Computed values

formula; case; theory; remark; ⟨σ_ion v⟩ for Maxwellian electrons at kT_e = 2 eV [m³/s]; ⟨σ_ion v⟩ for Maxwellian electrons at kT_e = 3 eV [m³/s]; ⟨σ_ion v⟩ for Maxwellian electrons at kT_e = 5 eV [m³/s]; ⟨σ_ion v⟩ for Maxwellian electrons at kT_e = 10 eV [m³/s]
gaseous Zr(OH)4; name: tetrahydroxozirconium; binary-encounter-Bethe (BEB) theory on Hartree-Fock orbitals with an ωB97M-V threshold; "not checked against measurements; Hartree-Fock's electronic state may differ from DFT's"; 1.6e-16; 1.6e-15; 1.2e-14; 6.7e-14
gaseous Ir(C2H4); name: (ethylene)iridium; binary-encounter-Bethe (BEB) theory on Hartree-Fock orbitals with an ωB97M-V threshold; "not checked against measurements; Hartree-Fock's electronic state may differ from DFT's"; 7.2e-16; 4.3e-15; 2.2e-14; 9.7e-14
gaseous TiPhCl3; name: trichloro(phenyl)titanium; binary-encounter-Bethe (BEB) theory on Hartree-Fock orbitals with an ωB97M-V threshold; "not checked against measurements; Hartree-Fock's electronic state may differ from DFT's"; 5.2e-16; 4.3e-15; 3e-14; 1.6e-13
gaseous CoCl(CO)2; name: dicarbonylchlorocobalt; binary-encounter-Bethe (BEB) theory on Hartree-Fock orbitals with an ωB97M-V threshold; "not checked against measurements; Hartree-Fock's electronic state may differ from DFT's"; 2e-16; 1.7e-15; 1.1e-14; 6.3e-14
gaseous AsPhCl2; name: dichloro(phenyl)arsine; binary-encounter-Bethe (BEB) theory on Hartree-Fock orbitals with an ωB97M-V threshold; not checked against measurements; 5.6e-16; 4.5e-15; 2.9e-14; 1.5e-13
gaseous MoF6; name: molybdenum hexafluoride; binary-encounter-Bethe (BEB) theory on Hartree-Fock orbitals with an ωB97M-V threshold; "not checked against measurements; Hartree-Fock's electronic state may differ from DFT's"; 8e-18; 1.8e-16; 2.7e-15; 2.7e-14
gaseous ZnCl(OPh); name: chloro(phenoxo)zinc; binary-encounter-Bethe (BEB) theory on Hartree-Fock orbitals with an ωB97M-V threshold; not checked against measurements; 6.5e-16; 4.4e-15; 2.6e-14; 1.3e-13
gaseous MoOF4; name: tetrafluorooxomolybdenum; binary-encounter-Bethe (BEB) theory on Hartree-Fock orbitals with an ωB97M-V threshold; "not checked against measurements; Hartree-Fock's electronic state may differ from DFT's"; 1.2e-17; 2.3e-16; 3.1e-15; 2.8e-14